Relaxed structures from a DFT study of the reaction AlCH3(g) + H* → AlH(CH3)* (insertion in a surface bond) at a surface N atom on H-covered AlN(000-1); H on three top atoms in four

They can include metastable forms, forms that only their symmetry keeps from distorting, and reference structures, such as a clean host or a free molecule. Many lattices were held, and may come from another functional. Learned potentials proposed many of the starting structures, and made any amorphous part.

A slab (49 Al, 1 C, 30 H and 51 N atoms), relaxed in r2SCAN+rVV10 with the first 45 atoms held:
131
Lattice="10.7519 0 0 -5.3759 9.3114 0 0 0 27.5" pbc="T T F"
H 0.842 0.057 6
H 2.317 0.795 6
H 7.594 2.252 6
H 6.218 3.161 6
H 7.692 3.899 6
H 2.218 5.356 6
H 0.842 6.265 6
H 2.317 7.003 6
H -3.158 8.459 6
N 1.792 0 6.337
N 7.168 3.104 6.337
N 1.792 6.208 6.337
H 7.168 0 6.707
H -0.896 1.552 6.707
H 4.48 1.552 6.707
H 1.792 3.104 6.707
H -0.896 4.656 6.707
H 4.48 4.656 6.707
H -3.584 6.208 6.707
H -0.896 7.76 6.707
H 4.48 7.76 6.707
Al 1.792 0 8.287
Al 7.168 0 8.287
Al -0.896 1.552 8.287
Al 4.48 1.552 8.287
Al 1.792 3.104 8.287
Al 7.168 3.104 8.287
Al -0.896 4.656 8.287
Al 4.48 4.656 8.287
Al -3.584 6.208 8.287
Al 1.792 6.208 8.287
Al -0.896 7.76 8.287
Al 4.48 7.76 8.287
N 3.584 0 8.875
N 8.96 0 8.875
N 0.896 1.552 8.875
N 6.272 1.552 8.875
N -1.792 3.104 8.875
N 3.584 3.104 8.875
N 0.896 4.656 8.875
N 6.272 4.656 8.875
N -1.792 6.208 8.875
N 3.584 6.208 8.875
N -4.48 7.76 8.875
N 0.896 7.76 8.875
Al 8.961 0.001 10.748
Al 3.583 3.104 10.749
Al -1.792 6.208 10.748
Al 3.581 0 10.756
Al 0.897 1.55 10.759
Al 6.275 1.557 10.763
Al 8.953 3.104 10.764
Al 6.275 4.65 10.764
Al 0.899 4.662 10.765
Al 3.577 6.208 10.764
Al -4.479 7.762 10.757
Al 0.9 7.754 10.764
N 1.792 -0.001 11.378
N 7.17 0 11.367
N 4.478 1.549 11.369
N -0.894 1.551 11.371
N 1.791 3.101 11.37
N 7.167 3.103 11.394
N -0.897 4.657 11.365
N 4.479 4.656 11.364
N -3.585 6.211 11.37
N 1.792 6.209 11.395
N -0.898 7.762 11.369
N 4.483 7.761 11.37
Al 7.156 0 13.241
Al 4.483 1.547 13.243
Al -0.893 1.558 13.247
Al 1.785 3.105 13.247
Al -0.889 4.646 13.241
Al 4.486 4.666 13.239
Al 7.161 6.207 13.245
Al -0.893 7.764 13.242
Al 4.483 7.754 13.244
Al 1.79 0 13.256
Al 7.167 3.103 13.294
Al 1.791 6.208 13.298
N 0.897 1.548 13.876
N 6.258 1.533 13.87
N -1.773 3.103 13.867
N 3.587 3.106 13.866
N 0.887 4.639 13.868
N 6.263 4.673 13.863
N -1.79 6.207 13.869
N 3.605 6.211 13.868
N -4.481 7.762 13.881
N 0.882 7.778 13.868
N -1.796 9.31 13.879
N 3.581 9.31 13.875
Al 8.95 0.003 15.737
Al 3.585 3.114 15.729
Al -1.788 6.197 15.731
Al 0.914 1.533 15.755
Al 6.302 1.608 15.765
Al 8.893 3.105 15.763
Al 6.304 4.595 15.756
Al 0.931 4.714 15.767
Al 3.518 6.207 15.763
Al 0.928 7.706 15.761
Al -4.456 7.78 15.76
Al -1.83 9.31 15.752
N 7.16 0 16.333
N 4.472 1.551 16.323
N 9.854 1.551 16.314
N 1.797 3.111 16.305
N 7.165 3.102 16.287
N -0.893 4.652 16.329
N 4.485 4.662 16.325
N 1.792 6.214 16.285
N 7.171 6.199 16.308
N -0.902 7.76 16.328
N 4.484 7.763 16.334
N -3.586 9.307 16.397
H -0.849 1.559 17.342
H 4.441 1.581 17.349
H 1.796 3.031 17.334
H 4.476 4.643 17.35
H -3.569 6.195 17.332
H 7.173 0.002 17.357
H -0.896 4.655 17.354
H -0.899 7.739 17.353
H 4.462 7.757 17.359
Al 1.693 0.279 18.36
H -2.644 7.168 18.883
H 6.34 7.082 18.969
C -3.546 7.736 19.163
H -3.504 7.842 20.254

A slab (49 Al, 1 C, 30 H and 51 N atoms), relaxed in r2SCAN+rVV10 with the first 45 atoms held:
131
Lattice="10.7519 0 0 -5.3759 9.3114 0 0 0 27.5" pbc="T T F"
H 0.842 0.057 6
H 2.317 0.795 6
H 7.594 2.252 6
H 6.218 3.161 6
H 7.692 3.899 6
H 2.218 5.356 6
H 0.842 6.265 6
H 2.317 7.003 6
H -3.158 8.459 6
N 1.792 0 6.337
N 7.168 3.104 6.337
N 1.792 6.208 6.337
H 7.168 0 6.707
H -0.896 1.552 6.707
H 4.48 1.552 6.707
H 1.792 3.104 6.707
H -0.896 4.656 6.707
H 4.48 4.656 6.707
H -3.584 6.208 6.707
H -0.896 7.76 6.707
H 4.48 7.76 6.707
Al 1.792 0 8.287
Al 7.168 0 8.287
Al -0.896 1.552 8.287
Al 4.48 1.552 8.287
Al 1.792 3.104 8.287
Al 7.168 3.104 8.287
Al -0.896 4.656 8.287
Al 4.48 4.656 8.287
Al -3.584 6.208 8.287
Al 1.792 6.208 8.287
Al -0.896 7.76 8.287
Al 4.48 7.76 8.287
N 3.584 0 8.875
N 8.96 0 8.875
N 0.896 1.552 8.875
N 6.272 1.552 8.875
N -1.792 3.104 8.875
N 3.584 3.104 8.875
N 0.896 4.656 8.875
N 6.272 4.656 8.875
N -1.792 6.208 8.875
N 3.584 6.208 8.875
N -4.48 7.76 8.875
N 0.896 7.76 8.875
Al 3.586 3.106 10.747
Al 3.582 9.306 10.745
Al 0.896 1.551 10.759
Al 6.275 1.557 10.764
Al 8.951 3.111 10.761
Al 0.9 4.665 10.763
Al 6.274 4.656 10.767
Al -1.792 6.207 10.754
Al 3.576 6.207 10.771
Al 0.9 7.748 10.767
Al -4.478 7.759 10.753
Al -1.791 9.31 10.755
N 9.846 1.551 11.346
N 4.477 1.55 11.368
N 1.794 3.108 11.357
N 7.165 3.109 11.389
N -0.892 4.659 11.377
N 4.48 4.657 11.372
N -3.584 6.215 11.386
N 1.792 6.204 11.412
N -0.897 7.759 11.374
N 4.488 7.759 11.378
N -3.581 9.304 11.363
N 1.79 9.307 11.362
Al 4.484 1.552 13.244
Al 9.828 1.557 13.208
Al 1.794 3.118 13.229
Al -0.892 7.76 13.25
Al -3.578 9.302 13.231
Al 1.775 9.301 13.235
Al 7.164 3.114 13.287
Al -0.876 4.645 13.259
Al 4.485 4.667 13.25
Al -3.59 6.219 13.268
Al 1.789 6.192 13.326
Al 4.491 7.753 13.257
N 0.881 1.547 13.761
N 6.268 1.536 13.85
N -1.78 3.105 13.855
N 3.585 3.107 13.87
N 0.895 4.616 13.92
N 6.262 4.684 13.877
N -1.788 6.204 13.89
N 3.609 6.214 13.884
N -4.469 7.783 13.929
N 0.881 7.769 13.881
N -1.796 9.31 13.874
N 3.575 9.305 13.856
Al 0.86 1.568 15.58
Al 3.55 0.019 15.748
Al 8.938 -0.001 15.715
Al 6.315 1.615 15.737
Al 3.545 3.099 15.748
Al 8.882 3.108 15.748
Al 6.291 4.613 15.77
Al -1.777 6.19 15.751
Al 3.521 6.208 15.779
Al 0.925 7.681 15.774
Al -4.442 7.866 15.83
Al 0.971 4.614 15.872
N 9.837 1.55 16.235
N 4.505 1.554 16.286
N 7.16 3.116 16.286
N 4.47 4.654 16.334
N 1.792 6.183 16.306
N -0.913 7.768 16.338
N 1.778 9.304 16.32
N 1.795 0.144 16.419
N 1.8 2.957 16.427
N -0.892 4.634 16.353
N -3.581 6.241 16.355
N 4.483 7.78 16.351
H 7.174 0.017 17.344
H -0.78 1.553 17.255
H 4.547 1.576 17.307
H -0.932 4.604 17.377
H 4.443 4.625 17.358
H -3.561 6.192 17.378
H -0.912 7.766 17.363
H 4.427 7.806 17.373
Al 1.885 1.558 17.858
H 0.475 1.534 18.653
H 4.105 0.71 19.066
C 3.372 1.521 19.168
H 3.943 2.457 19.221
H 2.918 1.391 20.157

A slab (49 Al, 1 C, 30 H and 51 N atoms), relaxed in r2SCAN+rVV10 with the first 45 atoms held:
131
Lattice="10.7519 0 0 -5.3759 9.3114 0 0 0 27.5" pbc="T T F"
H 0.842 0.057 6
H 2.317 0.795 6
H 7.594 2.252 6
H 6.218 3.161 6
H 7.692 3.899 6
H 2.218 5.356 6
H 0.842 6.265 6
H 2.317 7.003 6
H -3.158 8.459 6
N 1.792 0 6.337
N 7.168 3.104 6.337
N 1.792 6.208 6.337
H 7.168 0 6.707
H -0.896 1.552 6.707
H 4.48 1.552 6.707
H 1.792 3.104 6.707
H -0.896 4.656 6.707
H 4.48 4.656 6.707
H -3.584 6.208 6.707
H -0.896 7.76 6.707
H 4.48 7.76 6.707
Al 1.792 0 8.287
Al 7.168 0 8.287
Al -0.896 1.552 8.287
Al 4.48 1.552 8.287
Al 1.792 3.104 8.287
Al 7.168 3.104 8.287
Al -0.896 4.656 8.287
Al 4.48 4.656 8.287
Al -3.584 6.208 8.287
Al 1.792 6.208 8.287
Al -0.896 7.76 8.287
Al 4.48 7.76 8.287
N 3.584 0 8.875
N 8.96 0 8.875
N 0.896 1.552 8.875
N 6.272 1.552 8.875
N -1.792 3.104 8.875
N 3.584 3.104 8.875
N 0.896 4.656 8.875
N 6.272 4.656 8.875
N -1.792 6.208 8.875
N 3.584 6.208 8.875
N -4.48 7.76 8.875
N 0.896 7.76 8.875
Al 8.96 0 10.748
Al 3.584 3.104 10.748
Al -1.792 6.207 10.749
Al 3.577 0 10.764
Al 0.9 1.546 10.764
Al 6.273 1.554 10.757
Al 8.957 3.104 10.758
Al 0.899 4.661 10.764
Al 6.274 4.653 10.757
Al 3.577 6.208 10.764
Al -4.477 7.765 10.764
Al 0.899 7.754 10.764
N 1.792 0 11.395
N 7.168 0.003 11.369
N -0.898 1.554 11.368
N 4.482 1.553 11.369
N 1.793 3.104 11.365
N 7.167 3.103 11.378
N -0.898 4.654 11.369
N 4.483 4.655 11.368
N 1.792 6.208 11.395
N 7.167 6.205 11.37
N -0.896 7.759 11.364
N 4.479 7.761 11.365
Al 7.162 0 13.244
Al 4.483 1.546 13.244
Al -0.893 1.558 13.242
Al 1.78 3.106 13.24
Al -0.892 4.652 13.245
Al 4.483 4.661 13.242
Al 7.163 6.209 13.245
Al 4.487 7.749 13.241
Al -0.89 7.771 13.239
Al 1.792 0 13.297
Al 7.166 3.1 13.257
Al 1.792 6.207 13.297
N 3.604 0.002 13.866
N 0.883 1.571 13.866
N 6.272 1.551 13.88
N 3.582 3.106 13.87
N 8.956 3.103 13.876
N 0.884 4.639 13.869
N 6.273 4.651 13.878
N -1.79 6.211 13.867
N 3.607 6.205 13.867
N 6.263 7.74 13.869
N 0.888 7.779 13.867
N 3.587 9.31 13.87
Al 3.574 3.105 15.731
Al -1.784 6.218 15.73
Al 3.592 9.304 15.73
Al 3.519 0.002 15.76
Al 0.93 1.499 15.76
Al 6.283 1.578 15.762
Al 8.931 3.114 15.751
Al 6.295 4.631 15.751
Al 0.926 4.716 15.767
Al 3.521 6.21 15.76
Al 0.93 7.704 15.76
Al -4.443 7.816 15.766
N 1.792 0.004 16.28
N 7.177 0.001 16.319
N 4.474 1.558 16.316
N 9.852 1.555 16.323
N 1.786 3.107 16.33
N -0.896 4.663 16.312
N 4.486 4.653 16.328
N -3.578 6.207 16.316
N 1.797 6.211 16.283
N -0.89 7.77 16.326
N 4.485 7.756 16.329
N 7.165 3.098 16.392
H -0.893 1.566 17.35
H 4.477 1.56 17.34
H -0.969 4.647 17.34
H -3.543 6.158 17.343
H 1.806 9.309 17.342
H 1.794 3.104 17.354
H 4.476 4.658 17.354
H -0.902 7.752 17.35
H 4.48 7.764 17.353
Al 7.329 3.235 18.358
H 5.902 0.835 18.649
C 6.138 1.789 19.142
H 5.167 2.259 19.383
H 6.559 1.527 20.122

A slab (49 Al, 1 C, 30 H and 51 N atoms), relaxed in r2SCAN+rVV10 with the first 45 atoms held:
131
Lattice="10.7519 0 0 -5.3759 9.3114 0 0 0 27.5" pbc="T T F"
H 0.842 0.057 6
H 2.317 0.795 6
H 7.594 2.252 6
H 6.218 3.161 6
H 7.692 3.899 6
H 2.218 5.356 6
H 0.842 6.265 6
H 2.317 7.003 6
H -3.158 8.459 6
N 1.792 0 6.337
N 7.168 3.104 6.337
N 1.792 6.208 6.337
H 7.168 0 6.707
H -0.896 1.552 6.707
H 4.48 1.552 6.707
H 1.792 3.104 6.707
H -0.896 4.656 6.707
H 4.48 4.656 6.707
H -3.584 6.208 6.707
H -0.896 7.76 6.707
H 4.48 7.76 6.707
Al 1.792 0 8.287
Al 7.168 0 8.287
Al -0.896 1.552 8.287
Al 4.48 1.552 8.287
Al 1.792 3.104 8.287
Al 7.168 3.104 8.287
Al -0.896 4.656 8.287
Al 4.48 4.656 8.287
Al -3.584 6.208 8.287
Al 1.792 6.208 8.287
Al -0.896 7.76 8.287
Al 4.48 7.76 8.287
N 3.584 0 8.875
N 8.96 0 8.875
N 0.896 1.552 8.875
N 6.272 1.552 8.875
N -1.792 3.104 8.875
N 3.584 3.104 8.875
N 0.896 4.656 8.875
N 6.272 4.656 8.875
N -1.792 6.208 8.875
N 3.584 6.208 8.875
N -4.48 7.76 8.875
N 0.896 7.76 8.875
Al 8.96 0 10.748
Al 3.584 3.103 10.748
Al -1.792 6.208 10.748
Al 3.582 0 10.758
Al 0.897 1.549 10.757
Al 6.275 1.558 10.765
Al 8.953 3.104 10.764
Al 6.275 4.649 10.764
Al 0.899 4.661 10.764
Al 3.577 6.207 10.764
Al -4.479 7.762 10.757
Al 0.899 7.754 10.764
N 1.791 0 11.377
N 7.169 0 11.365
N 4.478 1.55 11.37
N -0.893 1.551 11.368
N 1.791 3.101 11.368
N 7.168 3.104 11.396
N -0.897 4.657 11.367
N 4.48 4.654 11.364
N -3.585 6.21 11.369
N 1.791 6.207 11.394
N -0.898 7.76 11.37
N 4.482 7.76 11.369
Al 7.155 0.001 13.24
Al 4.483 1.547 13.246
Al -0.894 1.557 13.242
Al 1.786 3.104 13.243
Al -0.891 4.645 13.242
Al 4.486 4.665 13.239
Al 7.161 6.207 13.243
Al -0.894 7.764 13.245
Al 4.482 7.753 13.244
Al 7.168 3.103 13.297
Al 1.79 6.207 13.296
Al -3.584 9.309 13.255
N 3.579 -0.001 13.873
N 8.957 0.001 13.869
N 0.896 1.549 13.878
N 6.261 1.536 13.868
N -1.77 3.101 13.869
N 3.584 3.107 13.867
N 0.886 4.635 13.868
N 6.263 4.675 13.869
N -1.793 6.204 13.873
N 3.603 6.208 13.863
N -4.479 7.759 13.879
N 0.884 7.776 13.865
Al 0.911 1.519 15.75
Al 3.591 3.11 15.73
Al -1.787 6.202 15.735
Al 3.571 9.31 15.73
Al 3.557 0.006 15.752
Al 6.303 1.61 15.766
Al 8.895 3.105 15.761
Al 6.303 4.599 15.761
Al 0.928 4.712 15.763
Al 3.516 6.205 15.755
Al 0.928 7.704 15.761
Al -4.476 7.791 15.756
N 7.162 0.001 16.329
N -0.894 1.548 16.327
N 4.481 1.559 16.304
N 1.793 3.098 16.322
N 7.171 3.107 16.284
N -0.894 4.65 16.329
N 4.482 4.663 16.325
N -3.585 6.216 16.332
N 1.791 6.206 16.28
N -0.898 7.758 16.31
N 4.471 7.759 16.309
N -3.588 9.309 16.395
H 4.412 1.512 17.332
H 1.832 3.088 17.348
H 4.471 4.644 17.35
H -0.922 7.806 17.338
H 4.464 7.769 17.332
H 9.843 1.535 17.351
H -0.898 4.666 17.354
H -3.575 6.198 17.356
H 1.788 9.31 17.353
Al 2.093 0.044 18.354
H 4.826 9.091 18.863
H 5.657 7.53 18.999
C 5.772 8.614 19.167
H -4.918 8.73 20.255

A slab (49 Al, 1 C, 30 H and 51 N atoms), relaxed in r2SCAN+rVV10 with the first 45 atoms held:
131
Lattice="10.7519 0 0 -5.3759 9.3114 0 0 0 27.5" pbc="T T F"
H 0.842 0.057 6
H 2.317 0.795 6
H 7.594 2.252 6
H 6.218 3.161 6
H 7.692 3.899 6
H 2.218 5.356 6
H 0.842 6.265 6
H 2.317 7.003 6
H -3.158 8.459 6
N 1.792 0 6.337
N 7.168 3.104 6.337
N 1.792 6.208 6.337
H 7.168 0 6.707
H -0.896 1.552 6.707
H 4.48 1.552 6.707
H 1.792 3.104 6.707
H -0.896 4.656 6.707
H 4.48 4.656 6.707
H -3.584 6.208 6.707
H -0.896 7.76 6.707
H 4.48 7.76 6.707
Al 1.792 0 8.287
Al 7.168 0 8.287
Al -0.896 1.552 8.287
Al 4.48 1.552 8.287
Al 1.792 3.104 8.287
Al 7.168 3.104 8.287
Al -0.896 4.656 8.287
Al 4.48 4.656 8.287
Al -3.584 6.208 8.287
Al 1.792 6.208 8.287
Al -0.896 7.76 8.287
Al 4.48 7.76 8.287
N 3.584 0 8.875
N 8.96 0 8.875
N 0.896 1.552 8.875
N 6.272 1.552 8.875
N -1.792 3.104 8.875
N 3.584 3.104 8.875
N 0.896 4.656 8.875
N 6.272 4.656 8.875
N -1.792 6.208 8.875
N 3.584 6.208 8.875
N -4.48 7.76 8.875
N 0.896 7.76 8.875
Al 8.96 0 10.748
Al 3.584 3.105 10.748
Al -1.791 6.207 10.748
Al 3.578 0.001 10.764
Al 0.899 1.546 10.764
Al 6.275 1.558 10.764
Al 8.953 3.104 10.764
Al 6.276 4.65 10.764
Al 0.898 4.658 10.758
Al 3.582 6.208 10.757
Al -4.476 7.765 10.764
Al 0.898 7.758 10.757
N 1.793 0 11.394
N -0.897 1.551 11.365
N 4.479 1.554 11.366
N 1.792 3.107 11.369
N 7.168 3.104 11.396
N -0.893 4.657 11.37
N 4.478 4.658 11.369
N -3.583 6.207 11.364
N 1.793 6.209 11.377
N -0.893 7.759 11.369
N 4.478 7.758 11.369
N 1.791 9.309 11.368
Al 7.162 0.001 13.242
Al 4.486 1.542 13.241
Al -0.891 1.564 13.241
Al 1.786 3.104 13.244
Al -0.893 4.65 13.246
Al 4.484 4.662 13.244
Al 7.156 6.208 13.239
Al -0.893 7.765 13.243
Al 4.484 7.754 13.245
Al 1.793 0.001 13.295
Al 7.169 3.104 13.297
Al 1.794 6.207 13.255
N 8.959 0.003 13.869
N 6.263 1.531 13.869
N 0.887 1.571 13.865
N -1.773 3.106 13.869
N 3.586 3.102 13.872
N 0.9 4.66 13.875
N 6.259 4.673 13.868
N -1.796 6.21 13.866
N 3.583 6.207 13.881
N 6.262 7.744 13.863
N 0.899 7.757 13.878
N -1.769 9.309 13.868
Al 8.967 0.011 15.73
Al 3.587 3.095 15.733
Al -1.802 6.206 15.729
Al 0.928 1.495 15.76
Al 6.303 1.607 15.761
Al 8.893 3.108 15.768
Al 6.305 4.6 15.762
Al 0.902 4.683 15.753
Al 3.555 6.218 15.761
Al 0.913 7.727 15.752
Al -4.445 7.818 15.756
Al -1.855 9.31 15.763
N 1.794 0.001 16.281
N 4.483 1.546 16.33
N -0.893 1.559 16.329
N 1.794 3.106 16.315
N 7.163 3.102 16.286
N -0.903 4.66 16.307
N 4.474 4.656 16.329
N 7.16 6.209 16.325
N -0.893 7.755 16.321
N 4.483 7.769 16.309
N 1.794 9.306 16.329
N 1.797 6.208 16.398
H 1.767 3.127 17.342
H -0.83 4.708 17.335
H -3.571 6.212 17.35
H -0.893 7.707 17.347
H 4.484 7.777 17.332
H 7.185 0.009 17.354
H -0.892 1.554 17.353
H 4.473 1.557 17.354
H 4.484 4.646 17.354
Al 1.591 6.004 18.36
H 4.258 6.376 18.796
H 3.332 7.861 19.062
C 3.291 6.762 19.157
H 3.278 6.566 20.235
